At the r2SCAN+rVV10 level, CsLuCdTe3 (space group Cmcm, No. 63) shows a density of 6.16 g/cm³, an energy above competing phases of -13 meV/atom and a cohesive energy of 3.61 eV/atom. Experimentally, CsLuCdTe3 (Cmcm) has a density of 6.106 g/cm³ (orthorhombic, X-ray density).